DFT results

The reaction O-MoCl4* + SiH4 → O-MoHCl3* + SiH3Cl (ligand swap with a co-reactant; following O-H* + MoCl5 → O-MoCl4* + HCl; the grafted Mo is bonded to one O of the surface) on α-cristobalite SiO2(101) with 4.9 single silanols per nm² (1.63 nm² cell) was studied in RPBE//r2SCAN+rVV10 (remark: not checked against measurements), where its E_ads of the unreacted molecule (negative = bound) equals 0.26 eV, its reaction energy from separated reactants to separated products equals -0.06 eV, its reaction energy from separated reactants to adsorbed products, before desorption equals 0.31 eV and its E_des (product) equals -0.36 eV.
Within r2SCAN+rVV10, the reaction O-H* + AlEt3 → O-AlEt2* + C2H6 (first ligand exchange) on hydroxylated m-HfO2(-111) with 2.3 terminal and 2.3 bridging OH groups per nm² (lateral cell area of 1.31 nm²) (remark: not checked against measurements) is found to have an E_ads of the unreacted molecule (negative = bound) of -2.15 eV and a ΔE_rxn from the separated reactants to the separated products, at the most favourable site found of -3.66 eV.
The reaction H2O(g) → OH* + H* (dissociative adsorption; OH goes to the Si adatom and H to the Si rest atom) at an adatom and the nearest rest atom (bare Si and bare Si) on clean Si(111)-2×2 with adatoms (lateral cell size 1.54 nm²) was studied in r2SCAN+rVV10 (remark: not checked against measurements), where its binding energy of the reactant to the surface (negative if bound) equals -0.37 eV and its E_rxn of the product vs. separated reactants equals -2.55 eV.
Within RPBE//r2SCAN+rVV10, the reaction SiHCl3(g) → SiCl3* + H* (dissociative adsorption) at two bonded surface atoms (bare Ge and bare Ge) on otherwise hydrogen-terminated Ge(110) surface (lateral cell area of 1.36 nm²) (remark: not checked against measurements) is found to have an E_ads of the unreacted molecule (negative = bound) of 0.30 eV and a reaction energy with the separated reactants as the zero of energy, to the product of -0.45 eV.